Computed values

| Compound | Symmetry | Case | Method | Remark | Result |
|---|---|---|---|---|---|
| Br<sub>2</sub>PPb<sub>2</sub>Rb | P-6m2 | +2% biaxial strain parallel to (0001) | PBE | without LO-TO splitting | top optical phonon 180 cm-1 |
| Ti4Rh5Ni | P4/mmm | - | r2SCAN | - | net moment 0.06 μB/atom |
| MnP-type NiSi | Pnma | +1.2% uniaxial strain along [001] | GFN1-xTB (tight binding) | doubtful: it relaxed to a cell whose proportions differ from the given one's by over 8% | lowest optical phonon at the zone centre (negative if imaginary) 72.61 cm⁻¹ |
| Lu4Ti3O12 | R-3 | on the lattice of La4Ti3O12 | PBEsol | - | calculated band gap 2.16 eV |